## BaSn [Cmcm]
r2SCAN results
B$_{0}$: 30 GPa

## V$_{3}$W$_{2}$Si$_{3}$ [Ibam]
r2SCAN results
shear modulus: 143 GPa
Young's modulus: 358 GPa
lateral contraction ratio ν: 0.25
theoretical density: 9.38 g/cm³
inverse volume compressibility: 243 GPa
universal anisotropy index A^U: 0.07

## Ba$_{2}$Mn$_{2}$Sb$_{2}$O [P6$_{3}$/mmc]
r2SCAN+rVV10 results
effective mass of holes in the a–b plane: 0.65 mₑ
hole eff. mass (c direction): 5.3 mₑ

## TlMnGe$_{2}$Br$_{8}$ [P$\bar{1}$]
r2SCAN+U+rVV10 shifted to the HSE06 gap results
theoretical absorption onset relative to the band gap: 0.13 eV
direct optical absorption onset E$_{onset}$ at 10 μm⁻¹: 1.21 eV
direct absorption coefficient at 589 nm: 7.1 per μm
ideal PCE at 0.5 μm absorber thickness (direct transitions only): 24.5 %

## Ni7AlSn2As2 [I4/mmm]
r2SCAN results
plasma frequency ω$_{p}$: 4.17 eV
Fermi-surface rms average of v$_{F}$: 5.05 ×10⁵ m/s
ρλ: 15.8 ×10⁻¹⁶ Ω m²
ω$_{p}$,min: 2.79 eV
maximum plasma frequency: 4.71 eV
ρλ product along the best axis: 12.6 ×10⁻¹⁶ Ω m²

## RbFeH$_{4}$ [C2/m]
r2SCAN results
average Bader volume per Rb atom: 28.7 Å³
average Bader volume per Fe atom: 11.4 Å³
average Bader volume per H atom: 8.7 Å³

## Sr2In2Bi2P [C2/m]
r2SCAN+rVV10 results
number of electrons in occupied 5s states per In atom: 1.3
mean energy of the filled indium 5s states measured from the Fermi level: -5.40 eV
number of electrons in occupied 5p states per In atom: 2.0
number of electrons in occupied 6s states per Bi atom: 1.8
mean energy of the filled bismuth 6s states measured from the Fermi level: -10.82 eV
number of electrons in occupied 6p states per Bi atom: 3.7

## PbInTiI$_{6}$ [P1]
r2SCAN+U+rVV10 shifted to the HSE06 gap results
theoretical absorption onset relative to the band gap: 0.03 eV
direct optical absorption onset E$_{onset}$ at 10 μm⁻¹: 2.73 eV
direct absorption coefficient at 589 nm: 4.6 per μm
ideal PCE at 0.5 μm absorber thickness (direct transitions only): 22.6 %